DFT results

formula, space group, case, method, result, expt.
Cs₂LiRhF₆ (cesium lithium rhodium fluoride), Fm-3m, -, r2SCAN+rVV10, volume 15 A^3/atom, -
Na₂CdF₄ (sodium cadmium fluoride), I-42d, -, r2SCAN, formation enthalpy -2.7 eV per atom, -
RbInSe₂O₆, P-3m1, -, HSE06, calculated band-gap energy 4.8 eV, -
PbSb₂O₆, P-31m, -, r2SCAN+rVV10, formation enthalpy -1.6 eV per atom, -
Ca₂ThS₃ (calcium thorium sulfide), P-3m1, -, r2SCAN, formation enthalpy -2.3 eV per atom, -
Na₃PO₄, Pnma, -, r2SCAN, formation enthalpy -2.4 eV per atom, "Na3PO4 (tetragonal, P-421c): formation enthalpy = -1917 kJ/mol (298 K)"
Li₂PtSi (lithium platinum silicide), F-43m, -, r2SCAN, density 7.78 g/cm³; energy relative to the most stable decomposition products -7 meV/atom; E_coh 4.08 eV per atom; density of states at the Fermi level 0.32 per eV per atom, -
Na₂Be₃Al₂F₁₄ (sodium beryllium aluminum fluoride), P1, -, r2SCAN+rVV10, formation enthalpy -3.6 eV per atom, -
OsPS, P2₁/c, -, r2SCAN, electronic dielectric constant 15.14; lowest zone-center optical phonon frequency 148 1/cm; maximum zone-center phonon frequency with LO-TO splitting 513 1/cm; dielectric factor 1/ε∞ − 1/ε0 in the Fröhlich coupling 0.0183, -
AuLiAs₂I₈, C2, start: r²SCAN, G0W0 from r2SCAN, "G0W0-corrected r2SCAN minimum direct band gap 2.70 eV; Eg,dir − Eg (G0W0 on r2SCAN) 0.00 eV", -
TlAsS₂, R-3, -, r2SCAN+rVV10, orientation-averaged dn/dp 171.81 10⁻³ per GPa; max. stress optical coefficient (SOC) 90.23 per TPa; highest AO figure of merit for longitudinal acoustic waves 974.7 10⁻¹⁵ s³/kg; highest value of the Brillouin figure n⁷p²/(ρv) 9987.7 10⁻⁹ m² s/kg, -
FrLaO2, P63/mmc, -, r2SCAN, high-frequency dielectric constant ε∞ (r2SCAN) 4.04, -